Simulation summary

Calculations on P on S's site in La3ONS2 in C2/m (site 4i at 0.37 0 0.52, in the growth that favours it most) with r2SCAN with HSE06 band edges yield a charge-state +2 formation energy (E_F at the VB maximum) of -0.37 eV and a charge-state 0 formation energy (E_F at the VB maximum) of 1.51 eV. With r2SCAN + spin-orbit coupling, we obtain for W2Co9Ni in No. 123 a magnetocrystalline anisotropy coefficient of 0.79 MJ/m³ and a magneto-crystalline anisotropy energy E_MCA of 0.083 meV per magnetic atom. With r2SCAN + spin-orbit coupling, we obtain for Fe2Co3Pt4 in C2/m an orbital magnetic moment of iron with spins along [3 0 −1] of 0.071 Bohr magnetons and a Fe orbital moment for magnetization along the b axis of 0.077 Bohr magnetons. Calculations on TlHgVCl4 in P21/m with r2SCAN+U+rVV10 yield a mercury electric field gradient (V_zz) of 3.69 ×10²¹ V/m², a η_Q(Hg) of 0.13, an absolute value of eQV_zz/h at the mercury nucleus of 34.6 MHz and a highest ν_NQR(Hg) of 17.3 MHz.